| Formula | Symmetry | Case | Method | Remark | Result |
|---|---|---|---|---|---|
| In5N2PAs2 | Cm | - | LDA | - | electronic density of states near the Fermi level (within about 0.4 eV) 0.111 states/eV per atom |
| Zr5Te4 | I4/m | - | BEEF-vdW | - | electronic density of states near the Fermi level (within about 0.4 eV) 0.691 states/eV per atom |
| FeRh4 | I4/mmm | (101) surface, 7.9 Å film | BEEF-vdW | not the ground state | work function 4.7 eV |
| Ta2Ni3 | P4/nmm | - | BEEF-vdW | - | electronic density of states near the Fermi level (within about 0.4 eV) 0.530 states/eV per atom |
| AgCuSn (110) | F-43m | 8.6 Å film | HSE06 | doubtful | work function 4.3 eV |
| Ba2FeO2F2 | I4/mmm | - | PBEsol | - | total magnetic moment per atom 0.5 μB per atom |
| Pt2Te (0001) | P63/mmc | 4.3 Å film | PBEsol | - | surface energy γ 2.2 J/m2 |
| Ti2VMo2 | - | (0001) film, about 14 Å thick (on the ordered crystal's own axes), with Sc for the outermost Ti | HSE06 | - | electronic density of states near the Fermi level (within about 0.2 eV) 0.598 states/eV per atom |
| ScZrRuGa | P4mm | - | PET-OMAD-S (machine-learned potential) | - | cell volume per atom 17 Å³ per atom |
| MgIn2 (001) | C2/c | 6.9 Å film | vdW-DF3-opt2 | doubtful | work function 4.1 eV |
| indium vanadate-V | - | vanadium-site Ga, 1 in 4 | r2SCAN-L | doubtful | theoretical largest spacing between adjacent energy levels near the Fermi level 1.657 eV |
| CdHg2Zn2Te5 | P1 | Zn-site Al (site 2 of 2), 1 in 6 | HSE06 | - | theoretical largest spacing between adjacent energy levels near the Fermi level 0.655 eV; theoretical energy separation between the highest filled and lowest empty states 0.000 eV |
| Nb6MnAl | Pm-3 | neutral Mn vacancy, 32-atom cell | r2SCAN | - | electronic density of states near the Fermi level (within about 0.4 eV) 0.835 states/eV per atom |
| Ga4Al3P7 | R3 | P-site Ge (site 3 of 3), 1 in 21 | r2SCAN+rVV10 | - | substitutional energy 2.0 eV |
| lead metastannate (PbSnO3) | R-3c | (11-20) face, 11.6 Å film | r2SCAN | - | electron affinity (EA) 4.2 eV |
| Mg3CdZn2Se6 | Cm | Se-site P (site 2 of 6), 1 in 18 | r2SCAN | - | unit cell dimension a 15.38 Å; lattice constant b 4.130 Å; cell length c 9.957 Å; mean dopant–neighbour distance over the 4 closest atoms 2.495 Å; relative change in volume per atom -0.311 % |
| TaMo3 | P4/mmm | - | optB88-vdW | - | electronic density of states near the Fermi level (within about 0.4 eV) 0.559 states/eV per atom |
| Al5P4Sb (010) | Cm | 4.0 Å film | HSE12s | doubtful: it includes the strain energy of another functional's geometry | surface energy γ 0.7 J/m2 |
| Cd7HgS7Se | Cm | Cd-site Ga (site 4 of 5), 1 in 14 | r2SCAN | - | unit cell dimension a 13.60 Å; lattice constant b 8.354 Å; cell length c 9.947 Å; mean dopant–neighbour distance over the 4 closest atoms 2.349 Å; relative change in volume per atom -0.384 % |
| Ba2MgAu3Ge4 | P-4m2 | Ge-site Bi (site 1 of 3), 1 in 16 | PBEsol | - | electronic density of states near the Fermi level (within about 0.4 eV) 0.366 states/eV per atom |
| manganese selenide (MnSe) | I-4m2 | neutral Se-site vacancy, 32-atom cell, Se-rich | PET-OMat-S (machine-learned potential) | doubtful | E_form 3.9 eV |
| La3PdPtGe2 | C2/c | - | PET-MAD-S 1.6 (machine-learned potential) | - | polycrystalline shear wave velocity 1.670 km s⁻¹; θ_D^el 189.9 K |
| NbWMo2Te8 | P-6m2 | - | SCAN+rVV10 | - | electronic density of states near the Fermi level (within about 0.4 eV) 0.328 states/eV per atom |
| La6In2Sb | - | (10-10) film, about 8 Å thick (on the ordered crystal's own axes), with Al for the outermost In | AM05 | - | work function 2.2 eV |